We ran r²SCAN on zinc at the Σ9 (221)[1-10] symmetric tilt grain boundary in fcc rhodium (solute at its minimum-energy site, area per solute 0.87 nm²) and found that its distance from the Zn solute to the nearest Rh atom is 2.64 Å, its QTAIM charge of the Zn solute is 0.48 e and its Voronoi atomic volume of segregated Zn is 14.7 Å^3. When Zn on Si's site in 3C-SiC (F-43m) (net spin 1 μB at charge -1 and 0 μB at charge -2) is calculated with HSE, the (2-/-) level relative to the valence band maximum is 1.33 eV and the (2-/-) level's depth below the conduction band minimum is 0.90 eV. When an O atom (bonded to 2 In and 2 Zn; 3.94 Å from the defect) at an O vacancy holding two H (charge +2; as one H on metal and a hydroxyl; the missing O was bonded to 2 In, 1 Ga and 1 Zn; nearest metals In at 2.2 Å, Zn at 2.2 Å, In at 2.3 Å, Ga at 2.3 Å and In at 3.4 Å) in amorphous phase of In-Ga-Zn-O with 5:1:3 cation stoichiometry is calculated with r²SCAN (remark: such values missed their lab check; a learned potential made the glass), the electric quadrupole coupling constant C_Q of the O-17 nucleus is -2.13 MHz and the quadrupolar asymmetry parameter η_Q is 0.60. We ran LDA on polar orthorhombic (Pca21) Hf0.5Zr0.5O2 with La on 6.25% of the cation sites and Ta on 6.25% of the cation sites ((001) film at -2% biaxial strain, one quasi-random Hf14Zr14La2Ta2O64 cell, uniform polarization reversal with the polar and spacer layers swapping roles) (remark: the same calculation in r2SCAN+rVV10 missed its lab check; real films switch at far lower fields) and found that its homogeneous-switching coercive field from the path's steepest slope, forward is 10.4 MV/cm and its intrinsic coercive field for backward switching, from the steepest slope of the energy path is 10.9 MV/cm. We ran PBEsol ΔSCF on r2SCAN+rVV10 geometries on a surface O atom (bonded to Si, and to Y of the adsorbate; 0.3 Å below the adsorbate-free surface's top heavy atom) beside the adsorbed product of the step O-Y(C5H5)2* + O3 → O-Y(C5H5)(C5H5O3)* (earlier: YCp3 binds at O-H and loses Cp as CpH) on α-cristobalite SiO2(101) slab with single (Q3) silanols at a coverage of 4.9 nm⁻² (coverage = 0.61/nm2) (remark: its lab check passed, but had no case like this; the product may have lower forms) and found that its O 1s binding energy (referenced to the vacuum level of the adsorbate-free surface, calibrated to one measured line) is 536.16 eV and its O 1s relative binding energy (substrate line set to zero) is -1.79 eV. When a surface Cu atom (bonded to 9 Cu, and to O of the adsorbate; 0.1 Å above the adsorbate-free surface's top heavy atom; one of 3 alike) beside intact adsorbed HO2 on bare Cu(111) (coverage 1.14 per nm²) is calculated with r2SCAN on r2SCAN+rVV10 geometries (remark: at best metastable, as a reacted form is lower), the ground-state QTAIM charge of Cu is 0.20 e, the final-state Bader charge of Cu, including the core-hole charge is 0.69 e and the CLS_max − CLS_min for Cu 2p3/2 over like atoms (initial state) is 0.14 eV. We ran HSE06-D3(BJ)//r2SCAN+rVV10 on the reaction O-H* + GeCl4 → O-GeCl3* + HCl (first ligand exchange) on hydroxylated monoclinic HfO2(-111) surface bearing 2.3 terminal OH and 2.3 bridging OH per nm² (slab area 1.31 nm² per cell) and found that its calculated HOMO–LUMO gap of the thin slab before reaction (including surface states) is 5.93 eV, its energy of the slab's highest occupied state with respect to vacuum prior to reaction is -7.75 eV and its position of the initial slab's lowest empty electronic state relative to E_vac is -1.82 eV. When an O atom (bonded to 3 In and 1 Ga at 1.98 to 2.19 Å) in amorphous indium-gallium oxide (2:1 In:Ga) (quenched, defect-free, sample ID 5) is calculated with r²SCAN (remark: such values missed their lab check; a learned potential made the glass), the electric quadrupole coupling constant C_Q of the O-17 nucleus is -2.15 MHz and the quadrupolar asymmetry parameter η_Q is 0.04.